Computed values

- tetragonal AgCu<sub>4</sub> (space group I4/mmm, tetragonal), (110) surface, 3.8 Å thick layer: hybrid DFT (HSE06) (remark: doubtful) near-Fermi-level density of states (DOS, window half-width ≈ 0.2 eV) 0.337 states/eV per atom
- tetragonal BaAg<sub>3</sub>In<sub>4</sub> (space group P4/mmm, tetragonal): PET-OMAD-S (machine-learned potential) C<sub>44</sub> 16.62 GPa, ν<sub>VRH</sub> 0.365
- tetragonal CrP (space group I4<sub>1</sub>md, tetragonal), (100) surface, 9.0 Å thick layer: DFT (LDA) magnetization M 0.39 μB/atom
- tetragonal PtAuAl<sub>4</sub> (space group P4/mmm, tetragonal): DFT (r2SCAN) near-Fermi-level density of states (DOS, window half-width ≈ 0.4 eV) 0.345 states/eV per atom
- tetragonal YRhPtSi<sub>2</sub> (space group I-4m2, tetragonal): r²SCAN+SOC near-Fermi-level density of states (DOS, window half-width ≈ 0.4 eV) 0.489 states/eV per atom
- orthorhombic La<sub>2</sub>TaN<sub>3</sub>O (space group Immm, orthorhombic), neutral native Ta interstitial, 35-atom supercell: hybrid DFT (HSE06) calculated largest eigenvalue gap in the neighborhood of the Fermi level 1.099 eV, calculated HOMO-LUMO gap 0.000 eV
- trigonal CdGeTeO<sub>6</sub> (space group P312, trigonal), (11-20) surface, 7.6 Å thick layer: r²SCAN+rVV10 ionization potential (IP) 7.49 eV
- monoclinic ordered Rb<sub>0.2</sub>Na<sub>0.8</sub>I (space group C2/m, monoclinic), neutral I vacancy (next to 4 Na and 2 Rb), 30-atom supercell: DFT (LDA) (remark: doubtful: the moment doesn't fit the electron count, so bands are partly filled on this k-mesh) calculated largest eigenvalue gap in the neighborhood of the Fermi level 2.707 eV, calculated HOMO-LUMO gap 0.000 eV
- orthorhombic Sc<sub>7</sub>Ge<sub>2</sub>Te<sub>2</sub> (space group Imm2, orthorhombic): DFT (PBEsol) E<sub>form</sub> -0.87 eV atom⁻¹
- hexagonal VPdS<sub>2</sub> (space group P-6m2, hexagonal), (11-20) surface, 7.7 Å thick layer: DFT (r2SCAN) near-Fermi-level density of states (DOS, window half-width ≈ 0.2 eV) 0.644 states/eV per atom
- hexagonal ScGaAlN<sub>3</sub> (space group P6<sub>3</sub>mc, hexagonal), neutral Al vacancy, 36-atom supercell, referenced to the pure elements: DFT (r2SCAN) E<sub>form</sub> 7.87 eV
- cubic PtSbAs (space group P2<sub>1</sub>3, cubic), (001) surface, 6.2 Å thick layer: N12-SX ionization potential (IP) 4.92 eV
- monoclinic ordered Sn<sub>1.5</sub>Si<sub>0.5</sub>GeN<sub>4</sub> (space group Cm, monoclinic): hybrid DFT (HSE06) v<sub>L</sub> (polycrystal) 7.720 km/s, transverse acoustic velocity v<sub>T</sub> in polycrystalline form 4.460 km/s, Θ<sub>D</sub> (elastic) 659.9 K
- RhCoCu2Al6 (space group #156), neutral Co_{Al} (next to 6 Al, 4 Cu and 1 Rh), pure-element reservoirs, 30-atom supercell: WC (remark: doubtful: it includes the strain energy of another functional's geometry) E<sub>form</sub> 1.55 eV
- La2Pd4AuAl3 (space group P-4m2), neutral Al-on-La antisite, 40-atom cell, from the pure elements: DFT (PBEsol) E<sub>form</sub> 1.77 eV
- MoBr4 (space group C2/m), Se substituting for Br (site 1 of 3), 1 in 24: r²SCAN+rVV10 unit-cell parameter a 12.18 Å, unit-cell parameter b 6.937 Å, lattice constant c 8.581 Å, mean dopant-site bond length (CN = 2) 2.398 Å, lattice volume change on a per-atom basis -0.165 %